Task: estimate the r²SCAN+U result for CuFeNbO6 (P42nm, #102).
Answer: ΔEf -1.70 eV atom⁻¹

Q: What does r²SCAN+rVV10 give for NiScAlS4 (Pnma, #62)?
A: The ΔEf is -1.34 eV atom⁻¹.